Simulation summary

## S segregated at the Σ5 (210)[001] symmetric tilt grain boundary in bcc Mo, 1 solute atom per 0.89 nm²
GGA-PBEsol results
remark: the same calculation in r2SCAN missed its lab check
segregation energy at the preferred site with respect to the substitutional position in bulk Mo (negative = exothermic): -2.45 eV